Computed values

Task: estimate the HSE06 result for the Ag2 Se3 Si1(010) surface (space group P2₁/c) (d_slab = 10.3 Å).
Answer: calculated smallest direct gap 2.594 eV

Task: estimate the HISS+SOC result for S3 Se1 Sn1 Zr1 (space group Pmn2₁).
Answer: calculated smallest direct gap 1.806 eV

Task: estimate the WC result for MgHgTe2 (space group Pmn21).
Answer: calculated smallest direct gap 0.696 eV

Task: estimate the PBEsol result for the As2 In2 O1 Rb2(010) surface (space group C2/m) (d_slab = 10.7 Å).
Answer: calculated smallest direct gap 0.675 eV

Q: What does HISS+SOC give for the Au1 Br1 Ca2 O2(112̄0) surface (space group R3̄m) (d_slab = 7.5 Å)?
A: The calculated smallest direct gap is 3.948 eV.

Task: estimate the HSE06 result for the Cu2 Mg1 Se4 Si1(100) surface (space group I4̄2m) (d_slab = 14.2 Å).
Answer: calculated smallest direct gap 1.939 eV

Q: What does HSE06 give for the Be1 S2 Se2 Zn3(112̄0) surface (space group R3m) (d_slab = 9.5 Å)?
A: The calculated smallest direct gap is 3.416 eV.

Q: What does r2SCAN give for a (100)-oriented slab of Al2 Sr1 Te4 (≈12-Å-thick layer with the outermost Te substituted by S, indices in the ordered crystal's lattice basis)?
A: The calculated smallest direct gap is 2.587 eV.

Task: estimate the HSE06 result for the (010) surface of MgHg4SeTe4 (space group Imm2) (6.8 Å film).
Answer: calculated smallest direct gap 1.199 eV

Task: estimate the HSE12s result for the ordered Hf₀.₅Zr₀.₅O₂(110) surface (space group I4₁/amd) (d_slab = 3.6 Å).
Answer: calculated smallest direct gap 5.347 eV

Task: estimate the HISS+SOC result for the As2 Ba1 Hf1(112̄0) surface (space group R3̄m) (d_slab = 4.0 Å).
Answer: calculated smallest direct gap 1.873 eV

Task: estimate the HSE06 result for germanium (space group P4₂/mnm).
Answer: calculated smallest direct gap 1.535 eV